Calculations on a C atom (in C12H31MoN4; bonded to N and 3 C; C-N 1.44 Å, C-C 1.54 Å) of the adsorbed product of the step O-H* + Mo(NtBu)2(NMe2)2 → O-Mo(NtBu)(NHtBu)(NMe2)2* on (101) surface of α-cristobalite SiO₂ with a single-silanol density of 4.9 nm⁻² (coverage 0.61 per nm²) with r2SCAN on r2SCAN+rVV10 geometries (remark: the product may have lower forms) yield an atoms-in-molecules (AIM) charge on C in the ground state of 0.43 e, a final-state Bader charge of C, including the core-hole charge of -0.67 e and a core-hole-induced increase in the adsorbate's Bader electron count (overestimates CT) of 0.13. With r2SCAN+rVV10, we obtain for the reaction N-H* + MoOF4 → N-MoOF3* + HF on β-Si₃N₄(0001) surface terminated with 6.0 OH nm⁻² and 6.0 NH nm⁻² (1.50 nm² cell) (remark: not checked against measurements; other bonds change too; the slab has a lower form) a reaction energy from the separated reactants to the separated products of 0.05 eV. With harmonic transition-state theory on RPBE//rev-vdW-DF2, we obtain for the Al(C₂H₅)₂* + TaCl₅* → Al(C₂H₅)₂Cl* + TaCl₄* step on the (110) surface of Al₃Ta with Al termination a log10 of the site-normalized forward rate constant in s⁻¹ at unit coverages, 200 °C of 7.2, a log10 of the site-normalized forward rate constant in s⁻¹ at unit coverages, 300 °C of 7.9 and a log10 of the site-normalized forward rate constant in s⁻¹ at unit coverages, 400 °C of 8.4. With LAK on r2SCAN geometries, we obtain for an In atom (neighbours O at 2.15, 2.17, 2.23 and 2.25 Å; nearest metal Ga at 2.96 Å; 3.87 Å from the defect) with the most spin in its sphere at an O vacancy holding one H (charge 0; as H on metal; the missing O was bonded to 2 In and 1 Ga; nearest metals Ga at 2.1 Å, Ga at 2.3 Å, In at 2.5 Å, In at 2.7 Å and In at 3.4 Å) in InGaZnO₄ in the amorphous phase (remark: a learned potential made the glass; it may ionize in a larger cell; this form is never the stable one in HSE06) a s contribution to the local spin moment in the PAW sphere of 0.218 electrons, an atomic p spin population (PAW sphere) of 0.053 electrons and an on-site d spin population (PAW sphere) of -0.007 electrons. With optB88-vdW//r2SCAN+rVV10, we obtain for HfI4 adsorbed on a full inhibitor layer of aniline (bound by aniline → C6H6N* + ½ H2; 2.0 per nm²), less one molecule per cell, on clean tungsten (110) surface (1.48 nm² cell) (remark: not checked against measurements) a molecular E_ads, negative for exothermic adsorption of -4.04 eV. Calculations on BCl₃ adsorbate on a bare α-Al₂O₃(0001) slab (coverage 0.73 per nm², intact) with r2SCAN+rVV10 (remark: at best metastable, as a reacted form is lower in r2SCAN+rVV10; a bond of the surface opens) yield a Bader charge on the adsorbate (net, positive for electron loss) of -0.05 e and an E_vac(after adsorption) − E_vac(before adsorption) of 0.08 eV. With HISS, we obtain for interstitial H in amorphous In-Ga-Zn oxide (In:Ga:Zn = 1:4:1) (174-atom sample no. 6, Fermi level at the conduction band minimum, against ½H2) (remark: a learned potential made the glass; not checked against measurements) a formation energy at the most stable site in charge state +1 of -0.32 eV and a formation energy at the most stable site in charge state -1 (hydride only at charge -1) of -0.34 eV. Calculations on La on Hf's site next to interstitial H in monoclinic HfO2 (P21/c) (charge -1, spin 1/2, about C1 symmetry, nucleus: Hf with 7 O at 2.07 to 2.27 Å, 3.15 Å from the atom with the most spin) with r2SCAN on HSE06 geometries (remark: this charge is never the stable one) yield a net spin within the atom's Voronoi cell of 0.179 electrons. With LAK on r2SCAN geometries, we obtain for an O atom (bonded to 1 Ga and 2 Zn; 3.68 Å from the defect) at interstitial H (charge -1; as a hydroxyl; nearest metals Zn at 2.4 Å, Zn at 2.4 Å, Zn at 2.6 Å, Ga at 2.7 Å and Ga at 2.8 Å) in non-crystalline In–Ga–Zn oxide with [In]:[Ga]:[Zn] = 1:3:6 (remark: such values missed their lab check; a learned potential made the glass; metals trap two of the electrons, and in HSE06 such forms are almost never as stable as charge +1; includes a lasting rearrangement of the glass) a C_Q(¹⁷O) of 5.20 MHz. With ωB97M-V//ωB97X-D3(BJ), we obtain for the gas-phase dissociation GaClBr2⁺ → GaClBr + Br⁺ (remark: not checked against measurements) an energy change on dissociation at 0 K of 4.63 eV. Calculations on tetragonal (P42/nmc) ZrO2 with N on 3.12% of the anion sites and compensating vacancies on 1.56% of the O sites (clamped to the polar phase's (001) plane at -2% biaxial strain, in its own lowest orientation, Zr32O61N2 cell) with r2SCAN+rVV10 yield a mean Bader charge on Zr atoms of 2.68 e, a mean Bader charge on O atoms of -1.35 e and a mean Bader charge on N atoms of -1.74 e. Calculations on gaseous iBu⁻ (singlet, anion of: isobutyl radical) with ωB97X-D3(BJ) yield a stockholder (Hirshfeld) charge on the CH₂ group of -0.63 e, a stockholder (Hirshfeld) charge on the CH group of -0.15 e and a Hirshfeld group charge of each CH₃ of -0.11 e. Calculations on WF₆/Co(0001), clean surface (coverage 1.19 per nm², intact) with rev-vdW-DF2 (remark: partly dissociated, with a bond stretched by over 18%) yield a d_min(W_ads-Co_surf) of 2.28 angstrom. Calculations on (cyclopentadienyl)trimethoxohafnium adsorbed on a full inhibitor layer of aniline (bound by aniline → C6H6N* + ½ H2; 1.9 per nm²) on clean ruthenium (0001) surface (1.57 nm² cell, gas at 10 Pa) with transition-state theory on rev-vdW-DF2//r2SCAN+rVV10 (remark: not checked against measurements; with estimated vibrations) yield a log10 of the equilibrium fractional coverage by the intact molecule at 250 °C, ignoring reactions of -10.4. Calculations on the aqueous oxidation of the Si-B bond of SiH2(OH)-BH3⁻ (a cluster model of boron-doped silicon) by peracetic acid (3 further explicit waters, etchant at 1 mol/L, one-step oxidation) with ωB97M-V/C-PCM//B3LYP-D4 (remark: this method missed its lab check) yield a relative Gibbs energy of the pre-reactive complex (25 °C, separated reactants as zero) of 18.0 kJ/mol, a free-energy barrier from the separated reactants for formation of the Si–O and B–O bonds with cleavage of the Si–B and O–O bonds at 25 °C of 103.4 kJ/mol and a G(product complex) − G(separated reactants) at 25 °C of -479.6 kJ/mol. With r2SCAN+rVV10, we obtain for the fcc Cu(111) / one sheet of 2H-TaS2 / fcc Cu(111) junction (listed from the bottom up, matched at 12:7:12 surface cells, strained by up to 0.4%, each crystal's close-packed rows turned from the last one's by 11° then 11°, the two leads aligned, taking the sheet's zigzag rows) (remark: an idealized interface) a net Bader charge of the lower Cu normalized to interface area of 2.3 e/nm², a net Bader charge per area of the 2H-TaS2 of -4.6 e/nm² and a Q_Bader/A of the upper Cu of 2.3 e/nm².